Computed values

1. orthorhombic SrCa$_3$Rh$_2$Ag$_2$N$_2$ in Fmmm: SevenNet-0 (machine-learned potential) bulk modulus 53 GPa
2. triclinic Mg$_4$TiSnO$_8$ in P$\bar{1}$: rigid-ion Morse (force field) volume 12.3 Å³/atom
3. orthorhombic Cs$_2$CaClI$_3$ in Immm: PET-OMat-S (machine-learned potential) bulk modulus 12 GPa
4. FrMnBi in P4/nmm: GGA-PBEsol Poisson's ratio (Hill average) 0.204, longitudinal speed of sound in a polycrystal 1.904 km/s, transverse speed of sound in a polycrystal 1.161 km/s, elastic Debye temperature 116.6 K